Simulation summary

LDA (VWN) predicts that TiNb2Mo5 (I4/mmm) has a density of states within about 0.4 eV of the Fermi energy of 0.812 states/eV per atom.